DFT results

DFT (r2SCAN) predicts that Al4CrRu5 (P4/mmm, tetragonal) has a states at the Fermi level per eV per atom of its element (Cr 3d) of 0.69, a states at the Fermi level per eV per atom of its element (Ru 4d) of 0.93 and a states at the Fermi level per eV per atom of its element (Al 3p) of 0.15.

DFT (r2SCAN) gives GaLa3Sn6 (Cmmm, orthorhombic) a states at the Fermi level per eV per atom of its element (La 5d) of 0.52, a states at the Fermi level per eV per atom of its element (La 4f) of 0.14, a states at the Fermi level per eV per atom of its element (Ga 4s) of 0.22, a states at the Fermi level per eV per atom of its element (Ga 4p) of 0.20, a states at the Fermi level per eV per atom of its element (Sn 5s) of 0.047 and a states at the Fermi level per eV per atom of its element (Sn 5p) of 0.50.

DFT (r2SCAN) predicts that Ca3Pd8Au (R3m) has a states at the Fermi level per eV per atom of its element (Ca 3d) of 0.20, a states at the Fermi level per eV per atom of its element (Pd 4d) of 0.61 and a states at the Fermi level per eV per atom of its element (Au 5d) of 0.061.

r²SCAN+rVV10 gives Ba4Bi6In5 (Cmc2_1, orthorhombic) a states at the Fermi level per eV per atom of its element (Ba 5d) of 0.25, a states at the Fermi level per eV per atom of its element (In 5s) of 0.16, a states at the Fermi level per eV per atom of its element (In 5p) of 0.26, a states at the Fermi level per eV per atom of its element (Bi 6s) of 0.035 and a states at the Fermi level per eV per atom of its element (Bi 6p) of 0.24.